Calculated properties

formula	space group	case	method	result
cadmium beryllium oxide CdBeO2	I-42d, tetragonal	(102) surface	r2SCAN	surface energy 1.11 J/m²
Mg2As2O7	C2, monoclinic	-	AMSET (on r2SCAN's bands)	mobility of electrons in the photodiode 31.0 cm²/(V s); mobility of holes in the photodiode 1.9 cm²/(V s)